gaseous BCl3, name: boron trichloride
functional: ωB97X-D3(BJ)
Hirshfeld charge on B: 0.16 e
partial charge per Cl atom (Hirshfeld): -0.05 e

gas-phase dissociative electron attachment e⁻ + Zr(OtBu)3 → Zr(OtBu)2⁻ + OtBu
functional: B2GP-PLYP-D3(BJ)//ωB97X-D3(BJ)
remark: not checked against measurements
thermochemical onset at 0 K: 4.78 eV